Computed values

intermetallic Au5Ag6In3 (P3m1), -2.25% biaxial strain parallel to (0001) by DFT-PBE (remark: doubtful) → D(E) averaged from about 0.4 eV below to about 0.4 eV above E_F 0.259 states/eV per atom
P8Si3Zr3 (P-6) by DFT (LDA) → D(E) averaged from about 0.4 eV below to about 0.4 eV above E_F 0.355 states/eV per atom
tantalum titanium vanadium oxide (Ta2TiVO8) (Imm2) by PW91 → D(E) averaged from about 0.4 eV below to about 0.4 eV above E_F 0.373 states/eV per atom, spin polarization P close to the Fermi level 80.02 %, largest local magnetic moment (spin contribution) 1.874 μ_B
cesium osmium oxide (CsOs2O6) (Fd-3m), +3% biaxial strain parallel to (001) by revTPSS → D(E) averaged from about 0.4 eV below to about 0.4 eV above E_F 0.655 states/eV per atom